First-principles data

compound, case, functional, remark, result
transition state for the gas-phase abstraction reaction Zn(C2H5)2 + CH3 → Zn(C2H4)(C2H5) + CH4, doublet path, ωB97X-D3(BJ), -, imaginary frequency magnitude 1648 1/cm; q_Hirshfeld (first reactant fragment) 0.04 e; total spin population on the atoms of the first reactant 0.47
first-order saddle point along the gas-phase silylation pathway from VCl4 + SiH2Cl2 to V(SiHCl2)Cl3 + HCl, doublet path, ωB97X-D3(BJ), spin-contaminated, imaginary frequency magnitude 650 1/cm; r(V–H) for the extra bond linking the two reactants 1.95 angstrom; V-H Mayer bond order (extra bond between the reactants) 0.16; r(Cl–Si) for the extra bond linking the two reactants 2.93 angstrom; q_Hirshfeld (first reactant fragment) -0.10 e; total spin population on the atoms of the first reactant 1.37
the transition state of the gas-phase oxidative addition Rh(hfac)(CO)2 + Si2H6 → Rh(SiH3)2(hfac)(CO)2, singlet path; hfac: hexafluoroacetylacetonate, ωB97X-D3(BJ), -, imaginary frequency magnitude 222 1/cm; q_Hirshfeld (first reactant fragment) 0.09 e
transition state of the gas-phase reaction Hf(CH3)2Cp2 + SiH(NH2)3 → HfH(CH3)2Cp + Si(NH2)3(cyclo[CHCHCHCHCH]), singlet path; second reactant: a molecular model of a hydride on nitride; surface modeled: silicon nitride, ωB97X-D3(BJ), "another of the model's groups binds in the highest saddle, which may lie too low", imaginary frequency magnitude 76 1/cm; r(Hf–Si) for the extra bond linking the two reactants 3.05 angstrom; Hf-Si Mayer bond order (extra bond between the reactants) 0.27; r(Hf–N) for the extra bond linking the two reactants 2.37 angstrom; Hf-N Mayer bond order (extra bond between the reactants) 0.48; r(C–Si) for the extra bond linking the two reactants 2.61 angstrom